Within HSE06, monoclinic Ni3Mn3Te2O16 in Cm is found to have a calculated band gap of 1.4 eV.